InGaZnO₄ quenched into the amorphous state at 270 K ps⁻¹, Ga atom (bonded to 4 O; 3.68 Å from the defect) at an O vacancy holding one H (charge +1; as H on metal; the missing O was bonded to 2 In and 1 Ga; nearest metals Ga at 1.5 Å, In at 2.2 Å, In at 2.7 Å, Ga at 3.5 Å and Ga at 3.6 Å)
functional: HSE06 on r²SCAN geometries
remark: such values missed their lab check; a learned potential made the glass; the sign means little, as η is near 1
⁷¹Ga quadrupolar coupling constant C_Q: -15.2 MHz

a-InGaO (In:Ga = 1:1), Ga atom (bonded to 4 O; 2.42 Å from the defect) at an O vacancy holding two H (charge +2; as one H on metal and a hydroxyl; the missing O was bonded to 1 In and 2 Ga; nearest metals Ga at 1.8 Å, Ga at 1.9 Å, In at 2.4 Å, Ga at 3.4 Å and In at 3.8 Å)
functional: DFT (r2SCAN)
remark: such values missed their lab check; a learned potential made the glass
⁷¹Ga quadrupolar coupling constant C_Q: -24.0 MHz
η (EFG): 0.68

amorphous oxide with a metal composition of In:Ga:Zn = 1:3:2, Ga atom (bonded to 4 O at 1.82 to 1.94 Å), pristine, quenched model 1
functional: LAK on r²SCAN geometries
remark: such values missed their lab check; a learned potential made the glass
⁷¹Ga quadrupolar coupling constant C_Q: -20.0 MHz

amorphous oxide with a metal composition of In:Ga:Zn = 2:1:1, Ga atom (bonded to 4 O at 1.80 to 1.90 Å), pristine, quenched model 5
functional: r²SCAN with semicore states
remark: such values missed their lab check; a learned potential made the glass
⁷¹Ga quadrupolar coupling constant C_Q: 27.2 MHz

amorphous oxide with a metal composition of In:Ga:Zn = 1:2:1, Ga atom (bonded to 4 O; 3.89 Å from the defect) at an O vacancy holding one H (charge -1; as H on metal; the missing O was bonded to 3 Ga; nearest metals Ga at 1.4 Å, Zn at 2.0 Å, Ga at 2.3 Å, Zn at 3.0 Å and Ga at 3.2 Å)
functional: DFT (r2SCAN)
remark: such values missed their lab check; a learned potential made the glass; metals trap two of the electrons, and in HSE06 such forms are almost never as stable as charge +1; the sign means little, as η is near 1
⁷¹Ga quadrupolar coupling constant C_Q: -15.3 MHz
η (EFG): 0.99

amorphous Ga2O3, Ga atom (bonded to 4 O; to 5 O without the defect; 2.26 Å from the defect) at an O vacancy (charge 0; the missing O was bonded to 4 Ga; nearest metals Ga at 1.5 Å, Ga at 1.8 Å, Ga at 2.3 Å, Ga at 2.3 Å and Ga at 3.4 Å)
functional: LAK on r²SCAN geometries
remark: such values missed their lab check; a learned potential made the glass
⁷¹Ga quadrupolar coupling constant C_Q: 19.2 MHz

amorphous oxide with a metal composition of In:Ga:Zn = 1:4:1, Ga atom (bonded to 6 O; to 4 O without the defect; 3.95 Å from the defect) at interstitial H (charge -1; as H on metal; nearest metals In at 1.9 Å, In at 2.0 Å, Zn at 2.8 Å, In at 2.9 Å and Ga at 3.2 Å)
functional: DFT (r2SCAN)
remark: such values missed their lab check; a learned potential made the glass; usually not the lowest form at this charge
⁷¹Ga quadrupolar coupling constant C_Q: 25.9 MHz
η (EFG): 0.35